InGaZnO₄:Nb (R3m, 25% substitution on the Zn site, [Nb] = 3.1×10²¹ cm⁻³), crystal with Ga and Zn in separate layers, periodic array of neutral dopants, at the undoped r2SCAN lattice, no spin-orbit coupling; LAK on r2SCAN geometries (remark: not checked against measurements; the valence band edge is ill-defined); ΔE_VBM (doped − undoped, lowest sublevel, maj. spin): -2.236 eV; spectral weight carried by the lowest level split from the top of the valence band, for majority spin: 8 %; energy of the second-lowest majority-spin VBM-derived level relative to the undoped VBM: -1.113 eV; majority-spin spectral weight of the second-lowest level of the split valence band edge: 15 %; shift on doping of the third-lowest level into which the valence band edge splits (majority spin): -0.952 eV; spectral weight of the third-lowest level into which the valence band edge splits (majority spin): 12 %
substitutional B at a site 4.5 Å below the Ti(0001) surface; RPBE on rescaled rev-vdW-DF2 geometries (remark: the same calculation in rev-vdW-DF2 missed its lab check on pure metals; magnetic, but relaxed without spin); formation energy of substitutional B at the Ti site relative to BH₃(g) − 3/2 H₂(g) and Ti(s): -0.14 eV
2H-MoS₂ in P6₃/mmc, no. 194, Agᵢ; r2SCAN+rVV10; Bader charge of the Ag atom in charge state +1: 0.59 e
BaI(g) + e⁻ → Ba(g) + I⁻(g); r2SCAN-D4//ωB97X-D3(BJ) (remark: not checked against measurements; the neutral has a lower form); minimum energy thermochemically required for the reaction at 0 K: 0.62 eV
amorphous SiO₂ surface bearing 4.1 OH groups per nm², isopropoxodimethylaluminium adsorbed on a full inhibitor layer of bis(dimethylamino)dimethylsilane (bound by SiMe2(NMe2)2 + H* → SiC4H12N* + C2H7N; 2.1 per nm²), less one molecule per cell,, 1.45 nm² cell; r2SCAN+rVV10 (remark: one patch of a glass that a learned potential made; the reference layer relaxed to a lower form; the slab has a lower form); closest O···H contact, O of the molecule to H of the surface: 1.50 Å; shortest Al–N distance between the molecule and an inhibitor (Al in the molecule, N in the inhibitor): 2.03 Å; precursor Al height above the top non-hydrogen atom of the undisturbed layer: 0.3 Å; net molecular charge in the adsorbed state (Bader partitioning): 0.05 e
interstitial H near the interface of pseudomorphic Al0.25Ga0.75N on GaN(0001), 0.1 Å into the Al0.25Ga0.75N from interface 2, the N face, (000-1), of GaN against Al0.25Ga0.75N, bonded to 1 Ga + 1 N at charge +1, bonded to 1 Al + 2 Ga at charge -1; HSE06 (remark: one site in one model; this method missed its lab check); disproportionation energy U_eff for 2 D^q → D^(q+1) + D^(q−1), q = 0: -1.74 eV
pre-reactive complex for the oxidative addition reaction W(CO)₅ + HCl → WHCl(CO)₅ in the gas phase, singlet; ωB97X-D3(BJ); entropy minus the summed entropies of the isolated reactants, all at 1 bar and 298 K: -112.5 J/(mol K); sum of Hirshfeld charges on the atoms of the first reactant: -0.23 e
rutile TiO2 with 1 In for Ti and 1 Cl for O in 8 formula units, lowest arrangement found, stress-free, space group Cm, the ideal rutile cell's axes a ≤ b; PBEsol on r2SCAN+rVV10 geometries (remark: not checked against measurements); mean Born dynamical charge of titanium in the a direction: 5.61 e; ⟨Z*bb⟩ of Ti: 5.58 e; mean Z*cc(Ti): 6.55 e; mean Born dynamical charge of indium in the a direction: 3.83 e; ⟨Z*bb⟩ of In: 3.84 e; mean Z*cc(In): 4.65 e
reaction Al(N(CH3)2)3Br* → Al(N(CH3)2)2Br* + N(CH3)2* on Al-terminated γ-TiAl(110); optB88-vdW//rev-vdW-DF2 (remark: this method puts whole depositions too far uphill); reaction energy at infinite separation of the adsorbed species: -0.50 eV
in-layer Li interstitial defect in free-standing ML 2H-MoTe₂; r2SCAN+rVV10 (remark: the same atoms are lower as another defect; such values missed their lab check); ε(0/+) − Ev: -0.22 eV; Ec − ε(0/+): 1.39 eV; (+1/0) charge transition level relative to the vacuum level: -5.29 eV; ε(-/0) − Ev: 1.04 eV; Ec − ε(-/0): 0.13 eV; (0/-1) charge transition level relative to the vacuum level: -4.03 eV
gas-phase dissociative electron attachment e⁻ + TeMe(SiH3) → TeMe + SiH3⁻; B2GP-PLYP-D3(BJ)//ωB97X-D3(BJ) (remark: not checked against measurements); minimum energy thermochemically required for the reaction at 0 K: 1.35 eV
gas-phase fragmentation of the MoOS⁻ anion to S⁻ and neutral MoO; ωB97M-V//ωB97X-D3(BJ) (remark: not checked against measurements); D(0 K): 4.94 eV
gas-phase reaction Ti(NEt2)(OMe)3 → TiH(OMe)3 + EtN=CHMe; ωB97M-V//PBE0-D3(BJ) (remark: not checked against measurements); ΔH_rxn at 298 K: 158.5 kJ/mol; reaction Gibbs free energy at 298 K and 1 bar: 105 kJ/mol; reaction Gibbs free energy at 500 K and 1 bar: 66 kJ/mol; reaction Gibbs free energy at 700 K and 1 bar: 27 kJ/mol
half-monolayer (2×1) phase of O in triply coordinated sites on Mo(110), C atom (bonded to 2 H, C and Ru) of intact adsorbed RuCpEt(CO)2, coverage 0.89 per nm²; RPBE ΔSCF on r2SCAN+rVV10 geometries (remark: not checked against measurements); core-level C 1s binding-energy shift (relative to C bonded to 2 H, C and Ru in gaseous RuCpEt(CO)2, after adding the adsorbate-free surface's work function): -1.12 eV
Si(001) with an overlayer of SiO₂ (model 2), O atom (bonded to 2 Si at 1.57 to 1.81 Å with an angle of 158°; 2.2 Å from the defect's centre; 2.1 Å into the amorphous SiO2 from the interface) at interstitial H (charge -1; 3.8 Å into the amorphous SiO2 from the interface) in a stack; r2SCAN ΔSCF on HSE06 geometries (remark: atoms' shifts narrowly missed their lab check; one small model of the interface); O 1s chemical shift from the average binding energy in the bulk-like region of the amorphous SiO₂ in the absence of the defect: -2.57 eV
gas-phase reaction Hf(nBu)(NMe2)3 → HfH(NMe2)3 + C4H8, C4H8: 1-butene; r2SCAN-D4//PBE0-D3(BJ) (remark: not checked against measurements); one-step activation enthalpy at 298 K: 124.5 kJ/mol